* dissociative ionization of gaseous InCl(OH)2 by electron impact to give InCl(OH) + OH⁺ + 2 e⁻: B2GP-PLYP-D3(BJ)//ωB97X-D3(BJ) (remark: not checked against measurements) thermodynamic threshold (T = 0 K) 16.40 eV
* gas-phase ion-pair formation e⁻ + SiH3(NHMe) → SiH3⁻ + NHMe⁺ (rearranged) + e⁻: B2GP-PLYP-D3(BJ)//ωB97X-D3(BJ) (remark: not checked against measurements) thermodynamic threshold (T = 0 K) 8.76 eV
* gas-phase dissociative ionization e⁻ + SiH2(OEt) → SiH2 + OEt⁺ (rearranged) + 2 e⁻: ωB97M-V//ωB97X-D3(BJ) (remark: not checked against measurements) thermodynamic threshold (T = 0 K) 9.82 eV
* the gas-phase dissociative ionization e⁻ + SiF2(NH2)2 → SiF(NH2)2 + F⁺ + 2 e⁻: r2SCAN-D4//ωB97X-D3(BJ) (remark: not checked against measurements) thermodynamic threshold (T = 0 K) 24.41 eV
* gas-phase dissociative ionization e⁻ + ScCl3(NHMe2) → ScCl3 + HNMe2⁺ + 2 e⁻: ωB97M-V//ωB97X-D3(BJ) (remark: not checked against measurements) thermodynamic threshold (T = 0 K) 9.99 eV
* the gas-phase dissociative ionization e⁻ + PI2 → PI⁺ + I + 2 e⁻: CCSD(T)//ωB97X-D3(BJ) (remark: not checked against measurements) thermodynamic threshold (T = 0 K) 10.49 eV
* gas-phase ion-pair formation e⁻ + Hf(SiMe3)(OMe)3 → Hf(OMe)3⁺ + SiMe3⁻ + e⁻: r2SCAN-D4//ωB97X-D3(BJ) (remark: not checked against measurements) thermodynamic threshold (T = 0 K) 7.89 eV
* the gas-phase dissociative ionization e⁻ + SiMe2(SMe) → SiMe2⁺ + SMe + 2 e⁻: CCSD(T)//ωB97X-D3(BJ) (remark: not checked against measurements) thermodynamic threshold (T = 0 K) 10.51 eV
* gas-phase dissociative ionization e⁻ + SiF(OMe) → Si(OMe)⁺ + F + 2 e⁻: ωB97M-V//ωB97X-D3(BJ) (remark: not checked against measurements) thermodynamic threshold (T = 0 K) 12.61 eV
* the gas-phase dissociative electron attachment e⁻ + SnCl4(OMe2) → SnCl4⁻ + Me2O: B2GP-PLYP-D3(BJ)//ωB97X-D3(BJ) (remark: not checked against measurements) thermodynamic threshold (T = 0 K) -2.05 eV
* gas-phase ion-pair formation e⁻ + GaHMe → GaMe⁺ + H⁻ + e⁻: CCSD(T)//ωB97X-D3(BJ) (remark: not checked against measurements) thermodynamic threshold (T = 0 K) 8.72 eV
* the gas-phase ion-pair formation e⁻ + Ni(O)H → NiO⁺ + H⁻ + e⁻: r2SCAN-D4//ωB97X-D3(BJ) (remark: not checked against measurements; a ground state's spin is unsure) thermodynamic threshold (T = 0 K) 10.65 eV
* gas-phase dissociative ionization e⁻ + SnMe3(CH2tBu) → SnMe2(CH2tBu) + CH3⁺ + 2 e⁻: B2GP-PLYP-D3(BJ)//ωB97X-D3(BJ) (remark: not checked against measurements) thermodynamic threshold (T = 0 K) 12.67 eV
* the gas-phase dissociative ionization e⁻ + TiMeF2 → TiMeF + F⁺ + 2 e⁻: PBE0-D3(BJ)//ωB97X-D3(BJ) (remark: not checked against measurements) thermodynamic threshold (T = 0 K) 23.74 eV
* dissociative electron capture by gaseous CHCl to give CCl⁻ and atomic hydrogen: ωB97M-V//ωB97X-D3(BJ) (remark: not checked against measurements; a ground state's spin is unsure) thermodynamic threshold (T = 0 K) 2.21 eV
* CS⁺ + H + 2e⁻ channel in electron ionization of gaseous HCS: B2GP-PLYP-D3(BJ)//ωB97X-D3(BJ) (remark: not checked against measurements; spin-contaminated) thermodynamic threshold (T = 0 K) 13.60 eV
* electron-attachment-induced NH2 loss from gas-phase ZrCl2(NH2) giving ZrCl2⁻: PBE0-D3(BJ)//ωB97X-D3(BJ) (remark: not checked against measurements) thermodynamic threshold (T = 0 K) 3.18 eV
* dissociative electron capture by gaseous RuF(NH2) to give Ru(NH2)⁻ and atomic fluorine: PBE0-D3(BJ)//ωB97X-D3(BJ) (remark: not checked against measurements; a ground state's spin is unsure) thermodynamic threshold (T = 0 K) 4.23 eV
* PbF + F⁺ + 2e⁻ channel in the electron ionization of gas-phase PbF2: CCSD(T)//ωB97X-D3(BJ) (remark: not checked against measurements) thermodynamic threshold (T = 0 K) 21.80 eV
* the gas-phase dissociative ionization e⁻ + GeMe2I → GeMeI + CH3⁺ + 2 e⁻: PBE0-D3(BJ)//ωB97X-D3(BJ) (remark: not checked against measurements) thermodynamic threshold (T = 0 K) 11.79 eV
* gas-phase dissociative electron attachment e⁻ + MoO2Cl2(NMe3) → MoOCl2(NMe3)⁻ + O: r2SCAN-D4//ωB97X-D3(BJ) (remark: not checked against measurements) thermodynamic threshold (T = 0 K) 5.15 eV
* gas-phase dissociative ionization e⁻ + SiPhCl2 → SiPhCl⁺ + Cl + 2 e⁻: r2SCAN-D4//ωB97X-D3(BJ) (remark: not checked against measurements) thermodynamic threshold (T = 0 K) 11.44 eV
* the gas-phase ion-pair formation e⁻ + AsF5 → AsF4⁺ + F⁻ + e⁻: r2SCAN-D4//ωB97X-D3(BJ) (remark: not checked against measurements) thermodynamic threshold (T = 0 K) 10.51 eV
* gas-phase dissociative electron attachment e⁻ + OMCTS → C8H23O4Si4 (SMILES [CH2][Si]1(C)O[Si](C)(C)O[Si](C)(C)O[Si](C)(C)O1) + H⁻, parent molecule: octamethylcyclotetrasiloxane: r2SCAN-D4//ωB97X-D3(BJ) (remark: not checked against measurements) thermodynamic threshold (T = 0 K) 3.46 eV
* IrF2(NH2) + F⁺ + 2e⁻ channel in the electron ionization of gas-phase IrF3(NH2): CCSD(T)//ωB97X-D3(BJ) (remark: not checked against measurements) thermodynamic threshold (T = 0 K) 20.80 eV
* IrH2⁺ + F + 2e⁻ channel in electron ionization of gaseous IrH2F: PBE0-D3(BJ)//ωB97X-D3(BJ) (remark: not checked against measurements) thermodynamic threshold (T = 0 K) 12.70 eV
* the gas-phase dissociative ionization e⁻ + V(NMe2) → V + NMe2⁺ + 2 e⁻: CCSD(T)//ωB97X-D3(BJ) (remark: not checked against measurements; a ground state's spin is unsure; the ion is taken intact, though it has a lower isomer) thermodynamic threshold (T = 0 K) 11.93 eV
* gas-phase dissociative electron attachment e⁻ + BHMe → BMe + H⁻: ωB97M-V//ωB97X-D3(BJ) (remark: not checked against measurements) thermodynamic threshold (T = 0 K) 2.29 eV
* the gas-phase dissociative ionization e⁻ + La(NH2)3 → La(NH2)2 + NH2⁺ + 2 e⁻: r2SCAN-D4//ωB97X-D3(BJ) (remark: not checked against measurements) thermodynamic threshold (T = 0 K) 14.92 eV
* gas-phase dissociative ionization e⁻ + AlPhCl2 → AlCl2 + Ph⁺ + 2 e⁻: r2SCAN-D4//ωB97X-D3(BJ) (remark: not checked against measurements) thermodynamic threshold (T = 0 K) 11.96 eV
* dipolar dissociation (DD) of an isolated Si(O)H(OH) molecule by electron impact to give OH⁻ and isomerized Si(O)H⁺: CCSD(T)//ωB97X-D3(BJ) (remark: not checked against measurements) thermodynamic threshold (T = 0 K) 9.93 eV
* GaCl2 + I⁺ + 2e⁻ channel in the electron ionization of gas-phase GaCl2I: CCSD(T)//ωB97X-D3(BJ) (remark: not checked against measurements) thermodynamic threshold (T = 0 K) 13.17 eV